Computed values

| crystal | space group | method | result |
|---|---|---|---|
| (NH₃OH)₃PO₄ | #161 | HSE06 | computed band gap 7.16 eV |
| C₇H₁₅N₃O₆ | #1 | r2SCAN+rVV10 | nearest neighbours (H–O) 0.97 Å; nearest neighbours (H–N) 1.02 Å; nearest neighbours (C–H) 1.09 Å; nearest neighbours (C–O) 1.24 Å |